Calculated properties

We ran DFT-r2SCAN on AgInO₈S₂ in C2/m and found that its average phonon frequency of the Ag atoms is 70 cm⁻¹, its average phonon frequency of the In atoms is 164 cm⁻¹, its average phonon frequency of the S atoms is 682 cm⁻¹ and its average phonon frequency of the O atoms is 505 cm⁻¹.
When Bi₃S₆Sc in R3̄ is calculated with r²SCAN+rVV10, the average phonon frequency of the Bi atoms is 74 cm⁻¹, the average phonon frequency of the Sc atoms is 204 cm⁻¹ and the average phonon frequency of the S atoms is 204 cm⁻¹.
We ran DFT-r2SCAN on CrMgS₄Sc in Imma and found that its average phonon frequency of the Mg atoms is 257 cm⁻¹, its average phonon frequency of the Sc atoms is 213 cm⁻¹, its average phonon frequency of the Cr atoms is 218 cm⁻¹ and its average phonon frequency of the S atoms is 252 cm⁻¹.
We ran r²SCAN+rVV10 on Br₄GaLi in P2₁/c and found that its average phonon frequency of the Li atoms is 213 cm⁻¹, its average phonon frequency of the Ga atoms is 191 cm⁻¹ and its average phonon frequency of the Br atoms is 105 cm⁻¹.